Computed values

| Compound | System | Theory | Remark | Result |
|---|---|---|---|---|
| bare (100) face of TiN | inhibitor layer of 1-hexene (bound by BuCHCH2 → C6H11* + ½ H2), inhibitor coverage 0.6 nm⁻² (molecules), 1.78 nm² cell | r²SCAN+rVV10 | this layer may not form | mean d(C-Ti) of the bonds to the surface 2.43 Å; mean Bader charge of the largest adsorbed fragment of a molecule -0.61 e; shift in the slab cell's dipole moment on inhibitor coverage, relative to the uninhibited surface (positive end towards vacuum counted as positive) -0.11 e Å |
| clean Ru(0001) | reaction Ru(acac)3 → C15H20O6Ru* + H* (by C-H scission; Ru(acac)3 = tris(acetylacetonato)ruthenium) at a full inhibitor layer of aniline (bound by aniline → C6H6N* + ½ H2; 1.9 per nm²), lateral cell area: 1.57 nm² | r²SCAN+rVV10 | - | length of the reacting C–H bond in the transition-state structure 1.42 Å; length of the reacting H–Ru bond in the transition-state structure 1.72 Å; length of the reacting C–Ru bond in the transition-state structure 2.26 Å |
| clean Cu(111) | reaction [C6H6N]* + Ta(NtBu)(NMe2)3 → NMe2* + [C6H6N]Ta(NtBu)(NMe2)2 (Ta(NtBu)(NMe2)3 = (tert-butylimido)tris(dimethylamido)tantalum) at a full inhibitor layer of aniline (bound by aniline → C6H6N* + ½ H2; 5.4 per nm²), less one molecule per cell,, 1.48 nm² periodic slab, gas held at 10 Pa | transition-state theory on optB88-vdW//r²SCAN+rVV10 | not checked against measurements; a surface atom is drawn up, over an unknown barrier; no saddle was found; the products lie above the transition state; with estimated vibrations | log10 of the site-normalized net reaction rate in s⁻¹ at 150 °C, with competing channels neglected -18.9; log10 of the site-normalized net reaction rate in s⁻¹ at 250 °C, with competing channels neglected -14.9; log10 of the site-normalized net reaction rate in s⁻¹ at 350 °C, with competing channels neglected -12.2 |
| bare W(110) | reaction ZrCp(NMe2)3 → C11H22N3Zr* + H* (by C-H scission; ZrCp(NMe2)3 = (cyclopentadienyl)tris(dimethylamido)zirconium) at a full inhibitor layer of butanethiol (bound by BuSH → C4H9S* + ½ H2; 6.1 per nm²), 1.48 nm² cell, gas at 10 Pa | transition-state theory on r²SCAN+rVV10 | not checked against measurements; from a constrained structure, not a true saddle; the final products' energy is unknown; with estimated vibrations | log10 of the site-normalized net reaction rate in s⁻¹ at 150 °C, with competing channels neglected -86.5; log10 of the site-normalized net reaction rate in s⁻¹ at 250 °C, with competing channels neglected -71.3; log10 of the site-normalized net reaction rate in s⁻¹ at 350 °C, with competing channels neglected -61.0 |
| AlN(0001), with NH2 on three in four of the top Al atoms and NH3 on the rest | reaction Mo(PhEt)2 → Mo(PhEt)* + PhEt (Mo(PhEt)2 = bis(ethylbenzene)molybdenum), 1.00 nm² cell | rev-vdW-DF2//r²SCAN+rVV10 | r2SCAN+rVV10 missed its lab check on barriers; a higher saddle may lie on the way; a lower path may exist; a structure isn't fully relaxed; an unconfirmed saddle; the polar slab has an unscreened field | energy of the transition state with respect to the separated reactants 1.19 eV |
| amorphous HfO2 with 6.7×10¹⁴ OH/cm² | reaction O-H* + MoCl5 → O-MoCl4* + HCl at a full inhibitor layer of acetylacetone (enol) (bound by Hacac + OH* → C5H7O2* + H2O; 3.3 per nm²), lateral cell area: 1.19 nm² | rev-vdW-DF2//r²SCAN+rVV10 | not checked against measurements; an electron may have moved between the precursor and the surface; from a constrained structure, not a true saddle; one patch of a glass that a learned potential made; the adsorbed precursor is ionized, so this holds only at about one per cell | activation barrier relative to the adsorbed state 1.09 eV |
| bare amorphous Al2O3 substrate | HfCl4 adsorbed on a full inhibitor layer of aniline (bound by aniline → C6H6N* + H*; 2.7 per nm²), less one molecule per cell,, 1.11 nm² periodic slab, gas held at 10 Pa | transition-state theory on r²SCAN+rVV10 | not checked against measurements; one patch of a glass that a learned potential made; with estimated vibrations | log10 of the fractional coverage of physisorbed or chemisorbed intact molecules in equilibrium with the gas at 250 °C, not counting reactions 0.0 |
| β-Si3N4(0001) with 6.0 Cl and 6.0 NH per nm² | reaction Cl* + HfCp(NMe2)3 → NMe2* + Hf(C5H5)Cl(NMe2)2 (HfCp(NMe2)3 = (cyclopentadienyl)tris(dimethylamido)hafnium), 1.50 nm² cell, gas at 10 Pa | transition-state theory on rev-vdW-DF2//r²SCAN+rVV10 | this method missed its lab check on sticking probabilities | Arrhenius parameter E_a for the rate constant from the adsorbed state at 250 °C 2.74 eV; log10 of the rate constant from the adsorbed state in s⁻¹ at 250 °C -17.9; log10 of the back-reaction rate constant in s⁻¹ at 250 °C -22.5; log10 of the probability of reaction per gas-surface collision at 250 °C -32.6 |
| amorphous WO3 with 4.1 OH per nm² (a model of tungsten's native oxide), carrying the product of O-H* + Mo(cht)(CO)3 → O-Mo(CO)3(cht·H)* | reaction Mo(CO)3(cht·H)* + H2 → MoH(CO)3* + cht·H2, 1.46 nm² cell, gas at 10 Pa | transition-state theory on r²SCAN+rVV10 | not checked against measurements; a higher saddle may lie on the way; one patch of a glass that a learned potential made; other bonds change too; the precursor's own reaction is doubtful | log10 of the site-normalized net reaction rate in s⁻¹ at 150 °C, with competing channels neglected -11.1; log10 of the site-normalized net reaction rate in s⁻¹ at 250 °C, with competing channels neglected -8.5; log10 of the site-normalized net reaction rate in s⁻¹ at 350 °C, with competing channels neglected -6.7; log10 of the site-normalized net reaction rate in s⁻¹ at 450 °C, with competing channels neglected -5.4 |
| α-cristobalite SiO2(101) with a surface OCH3 density of 4.9 nm⁻² | reaction Mo(CO)6 → Mo(CO)5* + CO, lateral cell area: 1.63 nm² | r²SCAN+rVV10 | - | Bader charge of the reacting O atom at the transition state -1.43 e; Bader charge of the reacting Mo atom at the transition state 1.46 e; Bader charge of the reacting C atom at the transition state 1.15 e |
| clean Mo(110) | reaction MoO2Br2 → MoO2Br* + Br* at a full inhibitor layer of butanethiol (bound by BuSH → C4H9S* + ½ H2; 5.9 per nm²), 1.54 nm² periodic slab, gas held at 10 Pa | transition-state theory on r²SCAN+rVV10 | not checked against measurements; from a constrained structure, not a true saddle; the inhibitors move aside, over an unknown barrier; the top may be a constrained point on the way into the layer; with estimated vibrations | log10 of the probability of reaction per gas-surface collision at 400 °C -13.6 |
| dimerized Si(100)-(2×1) slab bearing one NH2 per dimer along one side of the row and one H per dimer along the other | reaction [C4H9S]* + Ru(tmm)(CO)3 → [C4H9S]Ru(tmm)(CO)2* + CO (Ru(tmm)(CO)3 = tricarbonyl(trimethylenemethane)ruthenium) at a full inhibitor layer of butanethiol (bound by BuSH + NH2* → C4H9S* + NH3; 3.4 per nm²), less one molecule per cell,, 1.18 nm² periodic slab, gas held at 10 Pa | transition-state theory on HSE06-D3(BJ)//r²SCAN+rVV10 | not checked against measurements; an unconfirmed saddle; with estimated vibrations | Arrhenius parameter E_a for the rate constant from the adsorbed state at 250 °C 1.89 eV; log10 of the rate constant from the adsorbed state in s⁻¹ at 250 °C -4.5; log10 of the back-reaction rate constant in s⁻¹ at 250 °C 8.1; log10 of the probability of reaction per gas-surface collision at 250 °C -17.4 |
| amorphous MoO3 with 4.1 × 10¹⁴ OH/cm² (model of Mo native oxide) | MoO2Cl2 adsorbed on a full inhibitor layer of acetic acid (bound by AcOH + OH* → C2H3O2* + H2O; 4.1 per nm²), 1.46 nm² periodic slab, gas held at 10 Pa | transition-state theory on optB88-vdW//r²SCAN+rVV10 | not checked against measurements; a structure isn't fully relaxed; one patch of a glass that a learned potential made; the reference layer relaxed to a lower form; with estimated vibrations | log10 of the fractional coverage of physisorbed or chemisorbed intact molecules in equilibrium with the gas at 400 °C, not counting reactions -8.2 |
| pristine cubic TaN(100), distorted | reaction Ru(chd)(CO)3 → C9H7O3Ru* + H* (by C-H scission, on the surface's metal atoms; Ru(chd)(CO)3 = tricarbonyl(1,3-cyclohexadiene)ruthenium), lateral cell area: 1.54 nm² | r²SCAN+rVV10 | a structure isn't fully relaxed; other bonds change too; the ideal slab's distortion is peculiar to this cell | C–H separation at the saddle point for the bond that breaks 1.63 Å; lower bound for the imaginary normal-mode frequency of the first-order saddle point 958 cm⁻¹; ZPE correction to E_TS (reference: separated reactants) -0.25 eV |
| hydroxylated hexagonal La2O3(0001), with 10.0 OH per nm² | reaction O-H* + HfCp(NMe2)3 → O-Hf(C5H5)(NMe2)2* + HNMe2 (HfCp(NMe2)3 = (cyclopentadienyl)tris(dimethylamido)hafnium), 1.20 nm² cell, gas at 10 Pa | transition-state theory on HSE06-D3(BJ)//r²SCAN+rVV10 | r2SCAN+rVV10 missed its lab check on sticking probabilities; the slab has a lower form; the surface has many forms, and lower ones may exist | log10 of the back-reaction rate constant in s⁻¹ at 250 °C 4.3; log10 of the probability of reaction per gas-surface collision at 250 °C 0.0 |